First-principles data

Q: What does r²SCAN give for BaPdO3 in Pm-3m?
A: The in-plane strain for the best match to the SrTiO3(001) substrate without symmetry breaking is 3.7 %, the minimal coincident interface area (MCIA) with SrTiO3(001) at 2% tolerance is 153 Å², the in-plane strain for the best simple symmetry-conserving match to (001)-oriented SrTiO3 is 3.73 % and the lattice mismatch strain with the SrTiO3(001) substrate at the best simple match is 3.7 %.